Computed values

Task: estimate the HSE06 ΔSCF on r2SCAN+rVV10 geometries result for a surface Ge atom (bonded to 3 Ge, and to O of the adsorbate; 0.7 Å below the adsorbate-free surface's top heavy atom) beside intact adsorbed AlMe2(OiPr) on bare Ge(100), with buckled dimers (p(2×2)) (coverage 0.78 per nm²) (remark: its lab check passed, but had no case like this; a 3p hole stands in for the 3d one).
Answer: BE(Ge 3d5/2) relative to E<sub>vac</sub> of the surface prior to adsorption (single-line experimental calibration) 34.22 eV and Ge 3d5/2 BE shift from the substrate signal 0.40 eV

Q: What does HSE06 ΔSCF on r2SCAN+rVV10 geometries give for a surface Ge atom (bonded to H and 2 Ge, and to In of the adsorbate; 0.1 Å above the adsorbate-free surface's top heavy atom) beside reacted InCl3 (inserted into a surface Ge-Si bond) on Si<sub>0.5</sub>Ge<sub>0.5</sub>(100)-(2×1):H with one H per dimer atom (areal coverage of 0.82 per square nanometer) (remark: its lab check passed, but had no case like this; one random arrangement of the alloy; a 3p hole stands in for the 3d one; other products may be lower)?
A: The BE(Ge 3d5/2) relative to E<sub>vac</sub> of the surface prior to adsorption (single-line experimental calibration) is 33.85 eV and the Ge 3d5/2 BE shift from the substrate signal is 0.17 eV.